First-principles data

Calculations on the etch step (*O)Si(OH)3 + H2O(g) → *OH + Si(OH)4(g) (H2O breaking the last Si-O back bond, with a neighbouring group of the surface as the proton's relay; once the site has reacted with 2 H2O) on amorphous Si₂N₂O with 1.7 × 10¹⁴ NH₂/cm², 3.4 × 10¹⁴ OH/cm² and 3.4 × 10¹⁴ NH/cm² (surface Si with pre-reaction bonds to O of 1.62, 1.63, 1.63 and 1.68 Å, of which the 1.68 Å one breaks, lateral cell area 1.18 nm²) with HSE06-D3(BJ)//r²SCAN+rVV10 (remark: r2SCAN+rVV10 missed its lab check on barriers; a barrierless path may exist; a higher saddle may lie on the way; its edge-sharing tetrahedra may be unusually reactive; one patch of a glass that a learned potential made; one site of one small amorphous model; the saddle covers only a later part of the step; the surface is metastable, as it has a lower form) yield an E_a (from the adsorbed state) of 0.89 eV and a barrier height relative to the separated reactants of 0.22 eV. With rev-vdW-DF2//r²SCAN+rVV10, we obtain for the reaction O-WF5* + H2Se → O-WF4(SeH)* + HF (co-reactant's ligand exchange; following O-H* + WF6 → O-WF5* + HF; the grafted W is bonded to one O of the surface) on α-cristobalite SiO₂(101) with a single-silanol density of 4.9 nm⁻² (slab area 1.63 nm² per cell) (remark: r2SCAN+rVV10 missed its lab check on barriers; a higher saddle may lie on the way) an activation energy E_a measured from the adsorbed state of 0.93 eV, an E_TS relative to the separated reactants of 0.53 eV, a reverse barrier height measured from the adsorbed product state of 0.43 eV and an overall ΔE‡ including the desorption step (greatest rise from any state to any that follows it) of 0.96 eV. Calculations on the etch step (*Si)2SiCl2 + Cl2(g) → (*Si)SiCl3 + *SiCl (Cl2 breaking the Si-Si back bond; once the site has reacted with 1 Cl2) on (100) surface of Si₀.₅Ge₀.₅ in the 2×1 reconstruction with one Cl at each end of every dimer (target Si starting with two Si–Cl bonds (2.04, 2.06 Å) and two Si–Si bonds (2.33, 2.33 Å), 2.33 Å bond severed, in-plane cell area 1.22 nm²) with rev-vdW-DF2//r²SCAN+rVV10 (remark: r2SCAN+rVV10 missed its lab check on barriers; a higher saddle may lie on the way; a lower path may exist; includes the strain of a crowded layer; one random arrangement of the alloy) yield an E_a (from the adsorbed state) of 0.85 eV, a barrier height relative to the separated reactants of 0.65 eV, an activation energy of the reverse reaction of 3.08 eV and an overall E_a (max. rise from any state to a later state) of 0.85 eV. With RPBE//r²SCAN+rVV10, we obtain for the reaction O-GaMe2* + O → O-GaOMe* + Me (ligand's substitution by a radical; following O-H* + GaMe3 → O-GaMe2* + CH4; the grafted Ga is bonded to one O and one OH of the surface) on hydroxylated β-Ga2O3(010), with 5.8 terminal OH and 5.8 bridging OH per nm² (1.37 nm² cell) (remark: not checked against measurements; a lower path may exist) an E_a from the adsorbed state of 0.36 eV, a transition state energy with respect to the isolated reactants of 0.06 eV and a reverse reaction barrier relative to the adsorbed product state of 1.88 eV. With HSE06-D3(BJ)//r²SCAN+rVV10, we obtain for the reaction N2H4(g) + C2H5* → N2H3* + C2H6(g) (exchange with a surface group; the molecule's H atom bonds to the surface group's C atom, and the rest of the molecule stays on the surface) at a surface Al atom on otherwise hydrogen-covered AlN(0001) surface (H on three top atoms in four, a neighbouring Al bears H, 1.00 nm² cell) (remark: not checked against measurements; the surface rearranged as it relaxed) an activation energy E_a measured from the adsorbed state of 1.63 eV, an E_TS relative to the separated reactants of -0.94 eV and a reverse barrier height measured from the adsorbed product state of 2.13 eV. With rev-vdW-DF2//r²SCAN+rVV10, we obtain for the ligand transfer F* + AlCl3 → Cl* + AlFCl2, which hands Cl to a top Al atom (originally bonded to 4 F and 2 O) on non-crystalline AlOF (1.39 nm^2 surface supercell) (remark: r2SCAN+rVV10 missed its lab check on barriers; a higher saddle may lie on the way; one site of one small amorphous model; the saddle covers only part of the step; the saddle may be that of another motion; the starting site has a lower form) an E_a from the adsorbed state of 1.09 eV, a TS energy relative to separated reactants of -0.36 eV and an activation energy of the reverse reaction, measured from the adsorbed products of 1.07 eV. Calculations on the reaction Sb(CH3)3(g) → Sb(CH3)2* + CH3* (dissociative adsorption; Sb(CH3)2 goes to the P atom and CH3 to the In atom) at two bonded surface atoms (bare In and bare P) on pristine InP(110) (slab area 1.47 nm² per cell) with rev-vdW-DF2//r²SCAN+rVV10 (remark: r2SCAN+rVV10 missed its lab check on barriers; a higher saddle may lie on the way) yield an activation energy E_a measured from the adsorbed state of 1.78 eV, an E_TS relative to the separated reactants of 0.80 eV and a reverse barrier height of 1.94 eV. With RPBE//r²SCAN+rVV10, we obtain for the etch step (*Ge)3Ge(OH) + H2O(g) + H2O(g) → (*Ge)2Ge(OH)2 + *GeH + H2O(g) (H2O breaking the Ge-Ge back bond, with a second H2O as the proton's relay) on slab of Ge(111) whose top-layer atoms are each capped with one H (supercell cross-section 1.25 nm²) (remark: r2SCAN+rVV10 missed its lab check on barriers) an E_a (from the adsorbed state) of 3.10 eV, a barrier height relative to the separated reactants of 2.78 eV and an activation energy of the reverse reaction starting from the adsorbed products of 1.60 eV.